Computed values

rhombohedral Al1 Co1 (R-3m), AFM, alternating (11-20) planes by LDA (remark: doubtful: it includes the strain energy of another functional's geometry) => energy difference ΔE relative to the calculation started from ferromagnetic (FM) order -9.32 meV per Co atom
CoAg (P-6m2), no spin by revPBE (remark: doubtful: it includes the strain energy of another functional's geometry) => energy difference ΔE relative to the calculation started from ferromagnetic (FM) order 426.3 meV per Co atom
ThCr2Si2-type LaCo₂P₂, nonmagnetic calculation by r2SCAN (remark: doubtful: it includes the strain energy of another functional's geometry) => energy difference ΔE relative to the calculation started from ferromagnetic (FM) order 50.76 meV per Co atom
CoBr2 (P-3m1), no spin by rev-vdW-DF2 => energy difference ΔE relative to the calculation started from ferromagnetic (FM) order 203.6 meV per Co atom
C15 ZrCo₂, nonmagnetic calculation by WC (remark: doubtful: it includes the strain energy of another functional's geometry) => energy difference ΔE relative to the calculation started from ferromagnetic (FM) order -0.71 meV per Co atom
α-Co₂Si, nonmagnetic calculation by WC (remark: doubtful: it includes the strain energy of another functional's geometry) => energy difference ΔE relative to the calculation started from ferromagnetic (FM) order 2.49 meV per Co atom
monoclinic Co3 Pd1 (C2/m), nonmagnetic calculation by PBEsol (remark: doubtful) => energy difference ΔE relative to the calculation started from ferromagnetic (FM) order 244.5 meV per Co atom
tetragonal Co3 Nb2 Ta1 (P4/mmm), nonmagnetic calculation by r2SCAN (remark: doubtful: it includes the strain energy of another functional's geometry) => energy difference ΔE relative to the calculation started from ferromagnetic (FM) order 420.7 meV per Co atom
hexagonal Au1 Co2 Sn1 (P-6m2), nonmagnetic calculation by PBEsol => energy difference ΔE relative to the calculation started from ferromagnetic (FM) order 113.7 meV per Co atom
monoclinic Co8 Ge1 Si3 (Pm), nonmagnetic calculation by PBEsol (remark: doubtful: it includes the strain energy of another functional's geometry) => energy difference ΔE relative to the calculation started from ferromagnetic (FM) order 1.93 meV per Co atom
hexagonal Co1 Pt1 (P6₃/mmc), nonmagnetic calculation by PBEsol (remark: doubtful) => energy difference ΔE relative to the calculation started from ferromagnetic (FM) order 433.0 meV per Co atom
tetragonal Co2 La2 O3 Se2 (I4/mmm), AFM, alternating (101) planes by LDA (remark: doubtful: it includes the strain energy of another functional's geometry) => energy difference ΔE relative to the calculation started from ferromagnetic (FM) order -135.0 meV per Co atom
orthorhombic Cd1 Co1 F4 (Cmmm), nonmagnetic calculation by PBEsol+U (remark: doubtful: it includes the strain energy of another functional's geometry) => energy difference ΔE relative to the calculation started from ferromagnetic (FM) order 2422 meV per Co atom
hexagonal Cl3 Co1 Cs1 (P6₃/mmc), nonmagnetic calculation by AM05 (remark: doubtful: it includes the strain energy of another functional's geometry) => energy difference ΔE relative to the calculation started from ferromagnetic (FM) order 519.5 meV per Co atom
orthorhombic Co1 La1 O3 (Imma), nonmagnetic calculation by PBEsol (remark: doubtful: it includes the strain energy of another functional's geometry) => energy difference ΔE relative to the calculation started from ferromagnetic (FM) order 4.68 meV per Co atom
shandite-type Co₃Sn₂S₂, nonmagnetic calculation by PBE+D2 (remark: doubtful: it includes the strain energy of another functional's geometry) => energy difference ΔE relative to the calculation started from ferromagnetic (FM) order 10.85 meV per Co atom
Co3Si (P63/mmc), no spin by r2SCAN (remark: doubtful: it includes the strain energy of another functional's geometry) => energy difference ΔE relative to the calculation started from ferromagnetic (FM) order 72.15 meV per Co atom
hexagonal Co7 Si4 (P-6m2), nonmagnetic calculation by LDA (remark: doubtful: it includes the strain energy of another functional's geometry) => energy difference ΔE relative to the calculation started from ferromagnetic (FM) order -5.43 meV per Co atom
fcc Co, AFM, alternating (001) planes by PBEsol (remark: doubtful) => energy difference ΔE relative to the calculation started from ferromagnetic (FM) order 174.7 meV per Co atom